DFT results

| Formula | Space group | System | Theory | Remark | Result | observed |
|---|---|---|---|---|---|---|
| Ga$_{6}$PdPtBa$_{2}$ | #166 | Al$_\text{Ga}$, substituted fraction x = 1/18 | r2SCAN meta-GGA | - | a-axis length 6.588 Å; c lattice constant 17.90 Å; average distance from the impurity site to the 6 nearest atoms 2.652 Å; relative change in mean atomic volume -0.035 % | - |
| SnZrPb$_{2}$O$_{6}$ | #146 | - | r2SCAN meta-GGA | - | speed of sound (shear waves, polycrystal) 2.810 km/s; θ$_{D}$ from elastic constants 385.4 K | - |
| ZnAu$_{2}$Sc | #225 | - | optPBE-vdW | - | electronic density of states near the Fermi level (within about 0.2 eV) 0.513 states/eV per atom; average v$_{F}$ 7.047 10⁵ m/s | - |
| Rb$_{2}$TeO$_{2}$F$_{4}$ | - | slab cut parallel to the (110) plane, thickness ≈ 10 Å, indexed as {10-10} in the underlying hexagonal cell | HISS | - | EA 1.81 eV | - |
| zinc selenide | #160 | (11-20) facet, t$_{film}$ = 6.0 Å | HSE06 hybrid DFT | - | EA 3.30 eV | ZnSe (F-43m): electron affinity 4.06 eV |
| AgSbS | #62 | - | PET-MAD-S 1.6 (machine-learned potential) | - | average volume per atom 27.0 Å³ per atom | - |
| BiTi$_{2}$Sc$_{2}$Sb | #107 | Sb$_\text{Ti}$[0], supercell size: 30 atoms, reference: pure elements | HSE06 hybrid DFT | doubtful: it includes the strain energy of another functional's geometry | E$_{form}$ 0.43 eV | - |
| WC-type zirconium monotelluride | - | Sc$_\text{Zr}$, substituted fraction x = 1/18 | r2SCAN meta-GGA | - | substitution energy -0.46 eV | - |